Calculated properties

According to MACE-MPA-0 (machine-learned potential), Sn5Si6Ge [No. 1] has a highest zone-centre vibration of the computed cell of 367.0 cm⁻¹. At the HSE06 level, a neutral missing molybdenum atom (14-fold site) in Ti-Ta-Mo compound Ti2TaMo6 [No. 12] (27-atom supercell) shows a density of states within about 0.4 eV of the Fermi level of 0.755 states/eV per atom. According to PBEsol, Y3PdZn2 [P4/mmm] has a bulk modulus of 76 GPa. At the TASK level, ordered HfS0.2Se1.8 [No. 1] shows a computed widest gap near the Fermi level of 1.366 eV and a computed gap between filled and empty levels of 1.366 eV. At the SevenNet-l3i5 (machine-learned potential) level, neutral antisite sodium on the zirconium sublattice in sodium copper zirconium fluoride NaCuZr2F11 [No. 2] (30-atom host supercell, chemical potentials taken from the elemental phases) shows a defect formation energy of 12.50 eV. At the MACE-MPA-0 (machine-learned potential) level, the Fe-Rh-Pd compound Fe3RhPd2 [No. 65] shows a volume of 13.9 Å³ per atom. At the HSE06 level, the (110) face of Fe-Ir compound Fe2Ir [No. 12] (film 7.9 angstroms in thickness) shows a density of states within about 0.2 eV of the Fermi level of 0.428 states/eV per atom, a spin polarisation near the Fermi level of -29.47 % and a largest spin moment on one atom of 3.482 μB. According to vdW-DF-C09, the In2GaP2Sb (010) surface [No. 44] (film 6.3 angstroms in thickness) has an ionization potential of 4.48 eV. According to MACE-MPA-0 (machine-learned potential), Ga6AsP4Sb [P1] has a bulk modulus of 63 GPa. According to HSE06, the (100) face of Co-Pt-Cu compound Co2Pt2Cu3 [No. 12] (film 10.2 angstroms in thickness) has a work function of 4.91 eV. According to HSE06, the (10-10) face of Ba-In-Sn compound Ba2In6Sn [No. 164] (film 11.7 angstroms in thickness) (remark: doubtful) has a density of states within about 0.2 eV of the Fermi level of 0.440 states/eV per atom. According to r2SCAN, SrRhAs [P213] has an energy of formation of -1.01 eV per atom.